Computed values

crystal & symmetry & system & functional & remark & result \\
\hline
NiCu4 & I4/mmm & - & EAM (force field) & without LO-TO splitting & highest phonon wavenumber at q = 0 (without LO–TO splitting) 276 cm⁻¹ \\
Bi2RuAlO6 & R-3 & +1.5% (0001) biaxial strain & MACE-MPA-0 (machine-learned potential) & - & ΔE vs. the undeformed cell 4.738 meV atom⁻¹; average in-plane stress (tensile positive) 4.123 GPa \\